Hf4ZnInC2 (P-6m2), (11-20) surface, 4.9 Å film by r2SCAN → average distance from each atom to its closest neighbor 2.325 Å, film thickness t from the outermost nuclear positions 3.210 Å, shortest nearest-neighbor distance 2.126 Å
WMoS3Te (Cm), nanosheet, 2-layer-thick film by r²SCAN+D3(BJ) → average distance from each atom to its closest neighbor 2.452 Å, vertical height h between the lowest and highest atoms 10.10 Å, mean interlayer spacing ⟨d⟩ 6.610 Å
TiTa (P4/nmm), (100) slab, 14.7 Å thick film by r2SCAN → average distance from each atom to its closest neighbor 2.780 Å, film thickness t from the outermost nuclear positions 12.99 Å, shortest nearest-neighbor distance 2.715 Å
Nb2IrS6 (C2/m), nanosheet, 1 ML by r²SCAN+D3(BJ) → average distance from each atom to its closest neighbor 2.410 Å, vertical height h between the lowest and highest atoms 3.172 Å, a-axis length 3.406 Å, lattice constant b 17.06 Å
V2CuGa (P2_1/m), (010) slab, 6.2 Å thick film by r2SCAN → average distance from each atom to its closest neighbor 2.464 Å, film thickness t from the outermost nuclear positions 4.765 Å, shortest nearest-neighbor distance 2.438 Å
SrSbS2I (P2_1/m), (110) slab, 12.6 Å thick film by HSE06 → average distance from each atom to its closest neighbor 2.699 Å, film thickness t from the outermost nuclear positions 11.47 Å, shortest nearest-neighbor distance 2.372 Å
RuNi2Cu2Al5 (P4/mmm), (110) slab, 4.2 Å thick film by r2SCAN → average distance from each atom to its closest neighbor 2.479 Å, film thickness t from the outermost nuclear positions 2.214 Å, shortest nearest-neighbor distance 2.405 Å
YGaF6 (Fm-3m), (001) slab, 4.1 Å thick film by HSE06 → average distance from each atom to its closest neighbor 1.916 Å, film thickness t from the outermost nuclear positions 3.536 Å, shortest nearest-neighbor distance 1.768 Å
La2AgSn2 (P4/mbm), (100) surface, 7.6 Å film by r2SCAN → average distance from each atom to its closest neighbor 3.089 Å, film thickness t from the outermost nuclear positions 6.708 Å, shortest nearest-neighbor distance 2.927 Å
CaNiSb2 (P4/nmm), (100) surface, 10.8 Å film by r2SCAN → average distance from each atom to its closest neighbor 2.750 Å, film thickness t from the outermost nuclear positions 9.189 Å, shortest nearest-neighbor distance 2.414 Å
ruthenium trioxide (RuO3) (P6_322), (11-20) slab, 4.7 Å thick film by r2SCAN → average distance from each atom to its closest neighbor 1.748 Å, film thickness t from the outermost nuclear positions 5.025 Å, shortest nearest-neighbor distance 1.670 Å
MgHgZnTe3 (Cm), (010) slab, 6.7 Å thick film by HSE06 → average distance from each atom to its closest neighbor 2.679 Å, film thickness t from the outermost nuclear positions 4.992 Å, shortest nearest-neighbor distance 2.589 Å
Ca2Pt2In (C2/c), (010) slab, 11.3 Å thick film by r2SCAN → average distance from each atom to its closest neighbor 2.745 Å, film thickness t from the outermost nuclear positions 10.22 Å, shortest nearest-neighbor distance 2.601 Å
NiAgIn2 (Imm2), (100) slab, 8.8 Å thick film by r2SCAN → average distance from each atom to its closest neighbor 2.598 Å, film thickness t from the outermost nuclear positions 6.623 Å, shortest nearest-neighbor distance 2.327 Å
Ru3Rh2CoAl6 (Immm), (001) surface, 12.5 Å film by r2SCAN → average distance from each atom to its closest neighbor 2.521 Å, film thickness t from the outermost nuclear positions 10.36 Å, shortest nearest-neighbor distance 2.494 Å
NiAgCu2Al6 (P3m1), (11-20) slab, 4.1 Å thick film by r2SCAN → average distance from each atom to its closest neighbor 2.471 Å, film thickness t from the outermost nuclear positions 2.602 Å, shortest nearest-neighbor distance 2.396 Å
MnP-type platinum silicide, (110) slab, 9.1 Å thick film by r2SCAN → average distance from each atom to its closest neighbor 2.368 Å, film thickness t from the outermost nuclear positions 8.227 Å, shortest nearest-neighbor distance 2.306 Å
SrOs2O6 (P-31m), (10-11) slab, 10.2 Å thick film by r2SCAN → average distance from each atom to its closest neighbor 1.935 Å, film thickness t from the outermost nuclear positions 9.278 Å, shortest nearest-neighbor distance 1.748 Å
NaPrTiO4 (P4/nmm), (100) slab, 3.7 Å thick film by PBEsol → average distance from each atom to its closest neighbor 1.994 Å, film thickness t from the outermost nuclear positions 4.150 Å, shortest nearest-neighbor distance 1.728 Å
Y5Pd4Ga (P4/mmm), (110) slab, 4.9 Å thick film by r2SCAN → average distance from each atom to its closest neighbor 2.805 Å, film thickness t from the outermost nuclear positions 2.587 Å, shortest nearest-neighbor distance 2.766 Å
MgSc2B6, slab cut parallel to the (10-10) plane, thickness ≈ 14 Å, indexed as {11-20} in the underlying hexagonal cell, Y substituted for the outermost Sc by PBEsol → average distance from each atom to its closest neighbor 1.975 Å, vertical height h between the lowest and highest atoms 13.00 Å, nearest-neighbour separation between a substitutional atom and the host film 2.618 Å
ZrTa5Nb4 (P4/mmm), (110) slab, 9.3 Å thick film by r2SCAN → average distance from each atom to its closest neighbor 2.744 Å, film thickness t from the outermost nuclear positions 7.232 Å, shortest nearest-neighbor distance 2.648 Å
LaRhNiSi2 (I-4m2), (100) slab, 6.1 Å thick film by r2SCAN → average distance from each atom to its closest neighbor 2.459 Å, film thickness t from the outermost nuclear positions 4.393 Å, shortest nearest-neighbor distance 2.244 Å
Zn3S2Se (Cmc2_1), (110) slab, 3.8 Å thick film by HSE06 → average distance from each atom to its closest neighbor 2.277 Å, film thickness t from the outermost nuclear positions 3.400 Å, shortest nearest-neighbor distance 2.255 Å